Computed values

A neutral Cu vacancy in Heusler HfCu2Al (Fm-3m) (32-atom cell, from the pure elements) was studied in PET-OMat-S (machine-learned potential), where its ΔEf equals 0.8 eV.
A neutral Pd-on-Sc antisite (8-fold site) in Sc4PdGa3 (P4/mmm) (32-atom cell, from the pure elements) was studied in r2SCAN meta-GGA, where its ΔEf equals 0.3 eV.
Within HSE06 hybrid DFT, a neutral H(i) center in ordered PbS0.2Se0.6Te0.2 (I4mm, no. 107) (30-atom cell, from the pure elements) (remark: doubtful: it includes the strain energy of another functional's geometry) is found to have a ΔEf of 2.0 eV.
Within N12, a neutral V(Ta) center (next to 12 Co and 4 Ta) in ordered Ta0.75Nb0.25Co2 (P-4m2, no. 115) (24-atom cell, from the pure elements) (remark: doubtful: it includes the strain energy of another functional's geometry) is found to have a ΔEf of 3.9 eV.
Within r2SCAN meta-GGA, a neutral Cd(Se) center (next to 2 Cd and 4 Sn) in CdSe5Sn4 (I4, no. 79) (30-atom cell, from the pure elements) is found to have a ΔEf of 2.3 eV.
Within PET-OMAD-S (machine-learned potential), a neutral Ga-on-Ag antisite (site 2 of 2) in Ag6ZnGa5 (C2/m) (36-atom cell, from the pure elements) (remark: doubtful: it relaxed to a cell whose proportions differ from the given one's by over 8%) is found to have a ΔEf of 0.3 eV.
Within r2SCAN+SOC, a neutral Pb-on-Na antisite in NaIrPb2O6 (R3) (40-atom cell, from the pure elements) (remark: doubtful: it includes the strain energy of another functional's geometry) is found to have a ΔEf of 1.7 eV.
A neutral Vac(N) center (site 3 of 3) in N5Ta3V2 (P-6m2, no. 187) (40-atom cell, from the pure elements) was studied in r2SCAN+SOC, where its ΔEf equals 4.9 eV.
A neutral Y(Sc) center (site 5 of 6) in GaN8Sc6Y (Pmm2, no. 25) (32-atom cell, from the pure elements) was studied in GGA-PBEsol (remark: doubtful: the cells may differ in a second way, such as a distortion that only some of them made, so their differences needn't come from the stated change), where its ΔEf equals 1.1 eV.
Within SOGGA11, a neutral V(La) center (site 2 of 2) in AlLa5Se8 (I-4, no. 82) (28-atom cell, from the pure elements) (remark: doubtful: it includes the strain energy of another functional's geometry) is found to have a ΔEf of 4.1 eV.
A neutral F interstitial in CuInAl4O8 (F-43m) (28-atom cell, from the pure elements) was studied in DFT-LDA (remark: doubtful: it includes the strain energy of another functional's geometry), where its ΔEf equals -0.7 eV.
A neutral Sn(Ag) center in AgSn2 (I4/mmm, no. 139) (27-atom cell, Ag-rich) was studied in HSE06 hybrid DFT (remark: doubtful: it includes the strain energy of another functional's geometry), where its ΔEf equals 0.2 eV.